At the HSE06 level, ordered KTa0.5Nb0.5O3 [Amm2] shows a net magnetization of 0.00 μ_B/atom.
At the r2SCAN level, BiO32Sb12Ta3 [P1] shows a net magnetization of 0.00 μ_B/atom.
At the revTPSS level, GeHfS [P4/nmm] shows a net magnetization of 0.00 μ_B/atom.
At the r2SCAN level, Ni7Pt5 [P2] shows a net magnetization of 0.62 μ_B/atom.
According to r2SCAN, Be4HfO7Pb [F-43m] has a net magnetization of 0.00 μ_B/atom.
At the r2SCAN+rVV10 level, CoTaTe2 [P21/c] shows a net magnetization of 0.00 μ_B/atom.
At the r2SCAN level, RbV3W6Si18N36 [P-6m2] shows a net magnetization of 0.00 μ_B/atom.
According to r2SCAN, AlGeO6Sb [P42nm] has a net magnetization of 0.00 μ_B/atom.